surface reaction CF3C(O)CHC(CF)O* → CF2C(O)CHC(CF)O* + F* over η2-CuAl(001) (Al/Cu termination, b < c < a setting) | rev-vdW-DF2 | length of the breaking C-F bond in the transition state 1.58 Å | magnitude of the imaginary vibrational wavenumber at the saddle point, slab kept rigid 152 cm⁻¹ | net Bader charge of the adsorbate at the transition state -2.54 e | ZPE correction to the forward barrier -0.03 eV